First-principles data

| formula | case | method | remark | result |
|---|---|---|---|---|
| a rearranged form of bare β-Ga2O3(010), after adsorbing 14.6 H per nm² | 1.37 nm² cell | r2SCAN+rVV10 | a rebuilt layer, which a real surface needn't reach | number of broken back bonds in the cell 17 |
| amorphous In-Zn oxide (In:Zn = 1:3) | In atom (neighbours O at 2.12, 2.12, 2.13, 2.16 and 2.30 Å; nearest metal Zn at 2.86 Å; 4.74 Å from the defect) at an O vacancy (charge +1; the missing O was bonded to 2 In and 2 Zn; nearest metals Zn at 1.8 Å, Zn at 2.3 Å, In at 2.4 Å, In at 2.6 Å and Zn at 2.8 Å) | HSE06 on r2SCAN geometries | a learned potential made the glass; it may ionize in a larger cell; this form is never the stable one in HSE06 | net s spin on the atom (in its PAW sphere) 0.006 electrons; net p spin on the atom (in its PAW sphere) 0.001 electrons; net d spin on the atom (in its PAW sphere) 0.000 electrons |